Calculated properties

A Ga atom (bonded to 4 O; 2.44 Å from the defect) at interstitial H (charge +1; as a hydroxyl; nearest metals Ga at 2.4 Å, In at 2.6 Å, Ga at 2.7 Å, Zn at 2.9 Å and Ga at 3.2 Å) in amorphous In-Ga-Zn oxide (In:Ga:Zn = 1:3:2) was studied in DFT (r2SCAN) (remark: such values missed their lab check; a learned potential made the glass), where its gallium-71 quadrupolar coupling C_Q equals -17.6 MHz and its asymmetry parameter η of the electric field gradient tensor equals 0.67. A Ga atom (neighbours O at 1.84, 1.89 and 1.90 Å; H at 1.62 Å; nearest metal Ga at 3.01 Å; 1.62 Å from the defect) at an O vacancy holding two H (charge +2; as one H on metal and a hydroxyl; the missing O was bonded to 1 In, 2 Ga and 1 Zn; nearest metals Ga at 1.8 Å, Ga at 2.3 Å, In at 2.4 Å, Zn at 2.8 Å and Ga at 3.4 Å) in amorphous InGaZnO_x (In/Ga/Zn molar ratio 2/3/1) was studied in DFT (r2SCAN) (remark: such values missed their lab check; a learned potential made the glass; the sign means little, as η is near 1), where its gallium-71 quadrupolar coupling C_Q equals 12.9 MHz and its asymmetry parameter η of the electric field gradient tensor equals 0.90. A Ga atom (neighbours O at 1.83, 1.83, 1.86 and 1.97 Å; nearest metal Zn at 3.08 Å; 2.37 Å from the defect) at interstitial H (charge +1; as a hydroxyl; nearest metals Ga at 2.4 Å, Ga at 2.4 Å, Ga at 2.7 Å, In at 3.1 Å and Ga at 3.1 Å) in amorphous InGaZnO_x (In/Ga/Zn molar ratio 1/4/1) was studied in HSE06 on r2SCAN geometries (remark: such values missed their lab check; a learned potential made the glass), where its gallium-71 quadrupolar coupling C_Q equals 26.9 MHz and its asymmetry parameter η of the electric field gradient tensor equals 0.30. A Ga atom (bonded to 4 O; to 5 O without the defect; 2.39 Å from the defect) at an O vacancy (charge 0; the missing O was bonded to 3 In and 1 Ga; nearest metals In at 1.9 Å, In at 2.1 Å, In at 2.4 Å, Ga at 2.4 Å and Ga at 3.7 Å) in amorphous InGaZnO_x (In/Ga/Zn molar ratio 3/2/1) was studied in LAK on r2SCAN geometries (remark: such values missed their lab check; a learned potential made the glass; it may ionize in a larger cell), where its gallium-71 quadrupolar coupling C_Q equals 20.9 MHz. A Ga atom (bonded to 4 O; to 5 O without the defect; 2.36 Å from the defect) at an O vacancy (charge +2; the missing O was bonded to 1 In and 2 Ga; nearest metals Ga at 2.4 Å, Ga at 2.6 Å, In at 2.6 Å, In at 3.0 Å and Ga at 3.1 Å) in amorphous In-Ga oxide (In:Ga = 1:5) was studied in DFT (r2SCAN) (remark: such values missed their lab check; a learned potential made the glass; includes a lasting rearrangement of the glass), where its gallium-71 quadrupolar coupling C_Q equals -12.0 MHz and its asymmetry parameter η of the electric field gradient tensor equals 0.16. A Ga atom (neighbours O at 1.81, 1.83, 1.90 and 1.98 Å; nearest metal Ga at 3.16 Å; 3.32 Å from the defect) at an O vacancy (charge +2; the missing O was bonded to 3 Ga; nearest metals Ga at 1.8 Å, Ga at 2.4 Å, Ga at 2.6 Å, Ga at 2.9 Å and Ga at 3.3 Å) in Ga-Zn-O in the amorphous phase (Ga:Zn at. ratio 5:1) was studied in HSE06 on r2SCAN geometries (remark: such values missed their lab check; a learned potential made the glass; includes a lasting rearrangement of the glass), where its gallium-71 quadrupolar coupling C_Q equals 19.8 MHz and its asymmetry parameter η of the electric field gradient tensor equals 0.83. A Ga atom (bonded to 5 O; 3.70 Å from the defect) at an O vacancy with one H 4.4 Å away (charge +1; as H on metal; the missing O was bonded to 2 Ga and 1 Zn; the metals nearest to the vacant site are Ga at 1.8 Å, Ga at 2.0 Å, Zn at 2.7 Å, Zn at 2.9 Å and Zn at 3.2 Å) in amorphous InGaZnO4 generated with a cooling rate of 3 K/ps was studied in LAK on r2SCAN geometries (remark: such values missed their lab check; a learned potential made the glass), where its gallium-71 quadrupolar coupling C_Q equals 18.0 MHz. Within DFT (r2SCAN), a Ga atom (bonded to 4 O; to 5 O without the defect; 2.47 Å from the defect) at an O vacancy holding one H (charge +1; as H on metal; the missing O was bonded to 2 Ga and 1 Zn; nearest metals Ga at 2.1 Å, Zn at 2.4 Å, Ga at 2.5 Å, Ga at 2.6 Å and Zn at 3.2 Å) in Ga-Zn-O in the amorphous phase (Ga:Zn at. ratio 2:1) (remark: such values missed their lab check; a learned potential made the glass) is found to have a gallium-71 quadrupolar coupling C_Q of 14.7 MHz and an asymmetry parameter η of the electric field gradient tensor of 0.66. Within HSE06 on r2SCAN geometries, a Ga atom (bonded to 4 O; 2.51 Å from the defect) at interstitial H (charge +1; as a hydroxyl; nearest metals Ga at 2.4 Å, Ga at 2.5 Å, In at 2.5 Å, Ga at 2.6 Å and In at 2.8 Å) in In-Ga-O in the amorphous phase (In:Ga at. ratio 1:2) (remark: such values missed their lab check; a learned potential made the glass) is found to have a gallium-71 quadrupolar coupling C_Q of 13.8 MHz. A Ga atom (bonded to 4 O at 1.84 to 1.93 Å) in amorphous In-Ga-Zn oxide (In:Ga:Zn = 2:1:2) (defect-free, quenched sample 5) was studied in r2SCAN with semicore states (remark: such values missed their lab check; a learned potential made the glass), where its gallium-71 quadrupolar coupling C_Q equals 19.6 MHz. A Ga atom (neighbours O at 1.80, 1.84 and 1.85 Å; H at 1.68 Å; nearest metal Zn at 2.93 Å; 1.68 Å from the defect) at an O vacancy holding one H (charge +1; as H on metal; the missing O was bonded to 1 Ga and 2 Zn; nearest metals Ga at 1.8 Å, Zn at 1.9 Å, Zn at 2.6 Å, Zn at 3.4 Å and Ga at 3.4 Å) in Ga-Zn-O in the amorphous phase (Ga:Zn at. ratio 1:2) was studied in DFT (r2SCAN) (remark: such values missed their lab check; a learned potential made the glass), where its gallium-71 quadrupolar coupling C_Q equals -9.8 MHz and its asymmetry parameter η of the electric field gradient tensor equals 0.66. Within DFT (r2SCAN), a Ga atom (bonded to 4 O; 3.76 Å from the defect) at an O vacancy holding one H (charge +1; as H on metal; the missing O was bonded to 1 Ga and 3 Zn; nearest metals Ga at 1.8 Å, Zn at 2.1 Å, Zn at 2.6 Å, Zn at 2.8 Å and Ga at 3.2 Å) in Ga-Zn-O in the amorphous phase (Ga:Zn at. ratio 1:5) (remark: such values missed their lab check; a learned potential made the glass; the sign means little, as η is near 1) is found to have a gallium-71 quadrupolar coupling C_Q of 9.1 MHz and an asymmetry parameter η of the electric field gradient tensor of 0.92. A Ga atom (bonded to 4 O at 1.79 to 1.86 Å) in Ga-Zn-O in the amorphous phase (Ga:Zn at. ratio 1:1) (undefected host, quenched structure no. 6) was studied in r2SCAN with semicore states (remark: such values missed their lab check; a learned potential made the glass), where its gallium-71 quadrupolar coupling C_Q equals -12.6 MHz. A Ga atom (bonded to 4 O at 1.83 to 1.96 Å) in amorphous InGaZnO_x (In/Ga/Zn molar ratio 1/2/1) (undefected host, quenched structure no. 8) was studied in LAK on r2SCAN geometries (remark: such values missed their lab check; a learned potential made the glass), where its gallium-71 quadrupolar coupling C_Q equals -15.3 MHz. Within LAK on r2SCAN geometries, a Ga atom (bonded to 4 O; 3.81 Å from the defect) at an O vacancy holding one H (charge +1; as H on metal; the missing O was bonded to 1 Ga and 3 Zn; nearest metals Zn at 1.8 Å, Zn at 1.8 Å, Zn at 2.2 Å, Ga at 2.7 Å and Zn at 3.3 Å) in amorphous InGaZnO_x (In/Ga/Zn molar ratio 1/1/2) (remark: such values missed their lab check; a learned potential made the glass; the sign means little, as η is near 1) is found to have a gallium-71 quadrupolar coupling C_Q of -18.5 MHz. Within HSE06 on r2SCAN geometries, a Ga atom (bonded to 5 O; 3.53 Å from the defect) at an O vacancy holding one H (charge -1; as H on metal; the missing O was bonded to 3 In and 1 Ga; nearest metals Ga at 1.7 Å, In at 2.0 Å, In at 2.4 Å, In at 2.7 Å and In at 2.9 Å) in In-Ga-O in the amorphous phase (In:Ga at. ratio 1:1) (remark: such values missed their lab check; a learned potential made the glass; the structure isn't a minimum in HSE06; it may ionize in a larger cell; metals trap two of the electrons, and in HSE06 such forms are almost never as stable as charge +1) is found to have a gallium-71 quadrupolar coupling C_Q of -20.9 MHz.